## C2H10AlB5N2O10 (Pc, no. 7)
r²SCAN+rVV10 results
B/G: 1.80
longitudinal elastic wave velocity (v_l): 6.13 km s⁻¹
shear wave velocity: 3.46 km s⁻¹
average sound velocity: 3.85 km s⁻¹
Debye temperature θ_D: 549 K
κ_L,min: 1.7 W/(m·K)

## C10H24Br2GeP2 (C2/c, no. 15)
r²SCAN+rVV10 results
electron effective mass at 2° from [10−1]: 3.3 m₀
electron m* (∥ b): 4.6 m₀
electron effective mass at 11° from [101]: 4.7 m₀

## RbVCl2F (P4/mmm, no. 123)
r²SCAN+U results
d_NN(V–F): 2.07 Å
d_NN(V–Cl): 2.56 Å
d_NN(Rb–Cl): 3.29 Å

## La2RhGa3 (Cm, no. 8)
r²SCAN results
optical dielectric constant (real part, 633 nm): -1.6
imaginary part of the dielectric function at 633 nm: 19

## CaScMg6 (P4/mmm, no. 123)
r²SCAN results
first-neighbor distance r(Mg–Mg): 3.20 Å
d_NN(Sc–Mg): 3.20 Å
d_NN(Ca–Mg): 3.27 Å

## Cu3NiO(PO4)2 (P2_1/c, no. 14)
r²SCAN+U shifted to the HSE06 gap results
E_onset (direct absorption, α = 1/μm): 3.65 eV
calculated absorption threshold measured from the band-gap energy: 0.07 eV
E_onset (direct absorption, α = 10/μm): 3.92 eV
absorption coefficient at 589 nm from direct transitions: 0.00 per μm
ideal solar cell efficiency for a 0.5 μm thick absorber with direct absorption only: 0.7 %

## NaTlSrF6 (P-31c, no. 163)
r²SCAN results
energy separation between the two highest valence bands: 0.00 eV

## MgTa2Rh3 (P4/mmm, no. 123)
r²SCAN results
EFG V_zz (Mg): 0.02 ×10²¹ V/m²
EFG V_zz (Ta): 2.83 ×10²¹ V/m²
Ta quadrupolar asymmetry parameter η_Q: 0.00
Ta NQCC (absolute value): 217 MHz
highest Ta NQR frequency: 46.4 MHz

## Li2CeCu2S4 (C2/m, no. 12)
r²SCAN results
Cu NQCC (absolute value): 2.86 MHz
highest Cu NQR frequency: 1.45 MHz

## Mg3Co2O7 (Cmc2_1, no. 36)
r²SCAN+U results
EFG V_zz (Co): -14.7 ×10²¹ V/m²
Co quadrupolar asymmetry parameter η_Q: 0.19
Co NQCC (absolute value): 149 MHz
highest Co NQR frequency: 31.9 MHz

## MnGa2O4 (manganese gallate) (C2/m, no. 12)
r²SCAN+U results
m_h at 4° to the (100) plane normal: 1.9 m₀
effective mass of holes in the b direction: 2.6 m₀
hole effective mass at 4° from the c axis: 4.4 m₀

## BaICl (barium chloroiodide) (Pnma, no. 62)
r²SCAN + spin-orbit coupling results
magnitude of the valence-band spin splitting: 0.00 meV
α (VB spin splitting): 0.00 eV Å
SOC-induced conduction-band spin splitting: 0.00 meV
conduction-band spin-splitting coefficient α: 0.00 eV Å